DFT results

| Crystal | Space group | System | Theory | Remark | Result |
|---|---|---|---|---|---|
| Si | - | point defect Ti_i, charge +2, spin 1, about C3v symmetry, nucleus: Ti with 10 Si at 2.48 to 2.81 Å, part of the defect and with the most spin | r2SCAN on HSE06 geometries | - | net spin within the atom's Voronoi cell 1.234 electrons |
| HfZrO4 | Pc | interstitial N, polar orthorhombic phase, Hf and Zr in alternate (001) planes, charge -2, spin 1/2, about C1 symmetry, nucleus: Hf with 8 O at 2.06 to 2.34 Å, 4.07 Å from the atom with the most spin | r2SCAN on HSE06 geometries | this charge is never the stable one | net spin within the atom's Voronoi cell 0.023 electrons |
| zinc-blende SiGe | F-43m | vacancy of Si, an ordered alloy, charge -1, spin 3/2, about Td symmetry, nucleus: Si with 4 Ge at 2.40 to 2.41 Å, 4.76 Å from the atom with the most spin, mean of 12 alike | r2SCAN on HSE06 geometries | - | net spin within the atom's Voronoi cell -0.001 electrons |
| 4H-SiC | - | As_Si-O_i associate, 4H polytype, charge 0, spin 1/2, on the quasi-cubic site of Si, about C1 symmetry, nucleus: C with 4 Si at 1.88 to 1.90 Å, 3.6 Å from the atom with the most spin | r2SCAN on HSE06 geometries | this charge is never the stable one; probably depends on the cell's size | net spin within the atom's Voronoi cell 0.006 electrons |
| alpha-quartz SiO2 | P3221 | B on Si's site next to interstitial F, charge -1, spin 1/2, about C1 symmetry, nucleus: F with 1 Si at 1.64 Å, part of the defect, 2.36 Å from the atom with the most spin | PBEsol on HSE06 geometries | - | net spin within the atom's Voronoi cell 0.006 electrons |
| monoclinic HfO2 | P21/c | point defect S_O, charge -1, spin 1/2, on the O site with 3 Hf at a mean 2.08 Å, about C1 symmetry, nucleus: Hf with 7 O at 2.05 to 2.26 Å, 5.58 Å from the atom with the most spin | r2SCAN on HSE06 geometries | - | net spin within the atom's Voronoi cell 0.007 electrons |
| Ga1 In1 O4 Zn1 | P2/m | N_O-Si_Ga associate, Ga and Zn ordered in rows, charge +1, spin 1/2, on the O site with 2 Ga and 2 Zn at a mean 2.03 Å, about C1 symmetry, nucleus: Si with 3 O at 1.64 to 1.69 Å and 1 N at 1.76 Å, part of the defect, 1.76 Å from the atom with the most spin | HSE06 | - | net spin within the atom's Voronoi cell -0.004 electrons; Ns↑ − Ns↓ in the atom's PAW sphere -0.004 electrons; p-orbital spin population in the atom's PAW sphere -0.008 electrons; Nd↑ − Nd↓ in the atom's PAW sphere 0.003 electrons |
| beta-Si3N4 | - | point defect Ti_Si, charge -2, spin 1, about Cs symmetry, nucleus: Si with 4 N at 1.72 to 1.74 Å, 4.66 Å from the atom with the most spin | HSE06 | - | net spin within the atom's Voronoi cell 0.007 electrons; Ns↑ − Ns↓ in the atom's PAW sphere 0.003 electrons; p-orbital spin population in the atom's PAW sphere 0.003 electrons; Nd↑ − Nd↓ in the atom's PAW sphere 0.001 electrons |
| cubic Y2O3 | Ia-3 | N on O's site, charge +3, spin 1, about C1 symmetry, nucleus: Y with 6 O at 2.13 to 2.63 Å, 3.39 Å from the atom with the most spin | r2SCAN on HSE06 geometries | this charge is never the stable one | net spin within the atom's Voronoi cell 0.005 electrons |
| zinc-blende GaAs | F-43m | vacancy of As, charge +2, spin 1/2, about C3v symmetry, nucleus: As with 4 Ga at 2.45 to 2.46 Å, 6.03 Å from the atom with the most spin, mean of 6 alike | HSE06 | this charge is never the stable one | net spin within the atom's Voronoi cell 0.004 electrons; Ns↑ − Ns↓ in the atom's PAW sphere 0.001 electrons; p-orbital spin population in the atom's PAW sphere 0.001 electrons |
| sinoite (Si2N2O) | - | point defect Sn_Si, charge -1, spin 1/2, about C1 symmetry, nucleus: Si with 1 O at 1.62 Å and 3 N at 1.72 to 1.75 Å, 3.02 Å from the atom with the most spin | PBEsol on HSE06 geometries | this charge is never the stable one | net spin within the atom's Voronoi cell 0.008 electrons |
| hexagonal La2O3 | P-3m1 | H_i-H_i associate, charge -1, spin 1/2, about C2 symmetry, nucleus: La with 7 O at 2.35 to 2.76 Å, 4.81 Å from the atom with the most spin, mean of 2 alike | HSE06 | this charge is never the stable one | net spin within the atom's Voronoi cell 0.003 electrons; p-orbital spin population in the atom's PAW sphere 0.001 electrons; Nd↑ − Nd↓ in the atom's PAW sphere 0.001 electrons; f-orbital spin population in the atom's PAW sphere 0.001 electrons |